1. CaPdRhP₂ in I4̄m2, #119, on the lattice of CaPdNiP2: SG4 electronic density of states near the Fermi level (within about 0.2 eV) 0.470 states/eV per atom
2. NbAg₄ in I4/m, #87: GGA-PBEsol cell volume per atom 16.7 Å³ per atom
3. BaCaLa₂Rh in P4/mmm, #123: PET-OMAD-S (machine-learned potential) cell volume per atom 36.1 Å³ per atom
4. W₂Co₃Al in Cmmm, #65: EAM (force field) (remark: without LO-TO splitting) highest-frequency Γ mode without LO–TO splitting 312 cm-1